Computed values

Formula	Symmetry	System	Method	Remark	Result
AuZn2Ga	P4/mmm	-	r2SCAN+SOC	-	cell volume per atom 15.9 Å3/atom
Pd4Cu2InSn	Cmmm	-	PBEsol	-	longitudinal sound speed in the polycrystalline material 4.683 km/s; shear sound speed (polycrystalline) 2.234 km/s; Debye temperature ΘD from the average sound velocity 303.5 K
PbSiP2	I-42d	-	PBEsol	-	heat of formation -0.03 eV atom⁻¹
Ba2OsBiO6	R-3	-0.75% strain applied along the [1-100] axis	MACE-MPA-0 (machine-learned potential)	not the ground state; doubtful: the cells may differ in a second way, such as a distortion that only some of them made, so their differences needn't come from the stated change	cell volume per atom 15.9 Å3/atom
W2Ir3Zn	P4/mmm	-	PBEsol	-	ρλ perpendicular to the c-axis 7.652 10⁻¹⁶ Ω m²; c-axis resistivity scaling figure of merit (ρ0λ) 12.22 10⁻¹⁶ Ω m²; isotropic Poisson ratio (VRH) 0.271; longitudinal sound speed in the polycrystalline material 5.140 km/s; shear sound speed (polycrystalline) 2.880 km/s; Debye temperature ΘD from the average sound velocity 392.8 K
ordered Mg0.5Zn0.5O	P-4m2	-1% biaxial strain parallel to (001)	PBEsol	without LO-TO splitting	top zone-centre optical mode 618 cm^-1
LaAu	Cmcm	lattice fixed to that of LaNi	HISS+SOC	-	calculated band gap 0.00 eV
β-Al2TiO5	Cmcm	+2.4% uniaxial strain along [010]	r2SCAN	-	energy difference ΔE with respect to the unstrained lattice 5.178 meV atom⁻¹; stress along the uniaxial loading direction (positive for tension) 6.781 GPa
BeAu2SiTe4	I-4	-	r2SCAN	-	wavenumber of the lowest-lying optical phonon at the Brillouin zone centre (negative if imaginary) 21.64 cm^-1; average κL at 300 K 0.416 W/(m K); lattice contribution to the thermal conductivity normal to the c axis at 300 K 0.439 W/(m K); Tr(κL)/3 at 300 K with zero isotopic mass variance 0.431 W/(m K)
CsOsF6	R-3	-3% strain applied along the [1-100] axis	GAM	-	total magnetic moment per atom 0.38 μB per atom
BaRuAs2	R-3m	-	N12	-	cell volume per atom 21.6 Å3/atom
HfSn2GeO8	P2/m	-	DD-r2SCANH	-	calculated direct gap Eg,dir 4.395 eV
LaY2O4I	P4/mmm	-	MACE-MPA-0 (machine-learned potential)	-	elastic stiffness c11 165.9 GPa; elastic stiffness c12 51.42 GPa; elastic stiffness c13 19.43 GPa; elastic stiffness c33 73.19 GPa; elastic stiffness c44 -10.84 GPa
BaAl2S2Se2	Cccm	-	PBEsol	-	cell volume per atom 26.5 Å3/atom
ordered Sn0.25Ge0.75O2	Immm	-	r2SCAN0	-	cell volume per atom 9.7 Å3/atom
B3N2P	C222	-	HLE17	-	electron effective mass m* 0.41 m_0